[DFT (r2SCAN)] SrY2Rh9 [R-3m]: electric field gradient Vzz at Sr = 4.93 ×10²¹ V/m², Sr-site field-gradient asymmetry parameter = 0.00, magnitude of CQ(Sr) = 36.3 MHz, max. NQR freq. (Sr) = 6.05 MHz, electric field gradient Vzz at Y = 2.90 ×10²¹ V/m², Y-site field-gradient asymmetry parameter = 0.00
[r2SCAN+rVV10] trigonal Sr₂Co₃ [P3̄m1]: electric field gradient Vzz at Sr = -6.84 ×10²¹ V/m², Sr-site field-gradient asymmetry parameter = 0.00, magnitude of CQ(Sr) = 50.4 MHz, max. NQR freq. (Sr) = 8.40 MHz